DFT results

r²SCAN+rVV10 gives GaRuO<sub>4</sub> [P2<sub>1</sub>/c] a cell volume per atom of 10.2 Å^3/atom.
r²SCAN gives Mn<sub>3</sub>GeB [Pm-3m] a formation energy of -0.08 eV atom⁻¹.
r²SCAN+U predicts that Ni6FeO7 [C2/c] has a cell volume per atom of 9.3 Å^3/atom.
r²SCAN+rVV10 predicts that La2ZnNiS6 [Pmc21] has a ρ<sub>calc</sub> of 5.08 g/cm^3, an energy relative to the most stable decomposition products of 145 meV per atom, a cohesion energy of 4.82 eV atom⁻¹ and a D(E<sub>F</sub>) of 0.08 per eV per atom.
r²SCAN+rVV10 gives Pd<sub>3</sub>Te<sub>2</sub> [Pnn2] a magnetization M of 0.00 Bohr magnetons per atom.
r²SCAN gives SrAg<sub>2</sub>O<sub>2</sub> [I4<sub>1</sub>/amd] a cell volume per atom of 16.7 Å^3/atom.
r²SCAN gives NaMnGe [P4/nmm] a maximum local magnetic moment of 3.91 Bohr magnetons, a magnetization of 0.70 T, a magnitude of the spin polarisation P at the Fermi energy of 12 % and an energy of the lowest non-ferromagnetic order relative to the ferromagnetic state of 16 meV per magnetic atom.
r²SCAN predicts that Sr<sub>2</sub>LaO<sub>3</sub> [P6<sub>3</sub>/mmc] has a magnetization M of 0.00 Bohr magnetons per atom.
r²SCAN gives Y<sub>2</sub>Ti<sub>2</sub>Si<sub>3</sub> [C2/c] a maximum local magnetic moment of 1.09 Bohr magnetons, a magnetization of 0.14 T and a magnitude of the spin polarisation P at the Fermi energy of 5 %.
r²SCAN predicts that Cr<sub>25</sub>Ge<sub>3</sub> [P-4m2] has a cell volume per atom of 13.0 Å^3/atom.
HSE06 gives Cd3MnFe4Ga4S16 [P-42m] a theoretical VBM–CBM gap of 1.74 eV.
r²SCAN+rVV10 predicts that NiAu<sub>2</sub>As<sub>2</sub> [P2<sub>1</sub>/c] has a cell volume per atom of 16.8 Å^3/atom.
r²SCAN predicts that CsK<sub>4</sub>BaMg<sub>8</sub>Ga<sub>8</sub>(NO)F<sub>48</sub>·2H<sub>2</sub>O [P1] has a modulus of rigidity of 33 GPa and an elastic modulus of 82 GPa.
optB86b-vdW gives rhombohedral Bi<sub>2</sub>Te<sub>3</sub> [R-3m] a magnetization M of 0.00 Bohr magnetons per atom.
r²SCAN+rVV10 predicts that MgSn3As2Br2 [P-3m1] has a ρ<sub>calc</sub> of 5.49 g/cm^3, an energy relative to the most stable decomposition products of 30 meV per atom, a cohesion energy of 3.32 eV atom⁻¹ and a D(E<sub>F</sub>) of 0.20 per eV per atom.
r²SCAN+U+rVV10 predicts that CuB2O4 (copper metaborate) [Pbam] has a magnetization M of 0.00 Bohr magnetons per atom.
HSE06 gives AgCo<sub>2</sub>O<sub>4</sub> [P2/c] a formation energy of -0.91 eV atom⁻¹.
r²SCAN gives Tl4TiO4 [P21/m] a formation energy of -1.59 eV atom⁻¹.
r²SCAN gives TiMoN<sub>3</sub> [C2/m] a formation energy of -1.05 eV atom⁻¹.
r²SCAN predicts that Cr<sub>2</sub>BC [Cmcm] has a cell volume per atom of 8.6 Å^3/atom.
r²SCAN predicts that FeGa<sub>4</sub> [Im-3m] has a ρ<sub>calc</sub> of 6.53 g/cm^3, a cohesion energy of 3.28 eV atom⁻¹ and a D(E<sub>F</sub>) of 0.286 per eV per atom.
r²SCAN gives RuSi3 [P-1] a formation energy of -0.29 eV atom⁻¹.
r²SCAN+rVV10 gives HfGeF<sub>8</sub> [P6<sub>2</sub>22] a cell volume per atom of 13.7 Å^3/atom.
r²SCAN+rVV10 predicts that ZnPtS2 [P-4m2] has a ρ<sub>calc</sub> of 7.15 g/cm^3, an energy relative to the most stable decomposition products of 41 meV per atom and a cohesion energy of 4.19 eV atom⁻¹.